BaO7Si2Zn2 [Cmcm], shear strain of +4.5% between the [100] and [001] directions
functional: GGA-PBEsol
onset of strong absorption (10 per μm): 5.118 eV
reflectance at 589 nm: 8.374 %
refractive index at 589 nm: 1.814
extinction coefficient at 589 nm: 0.000
refractive index at 193 nm: 2.082
extinction coefficient at 193 nm: 0.336

silver thioarsenate [Pmn21]
functional: TASK
mean electron mass: 0.27 electron masses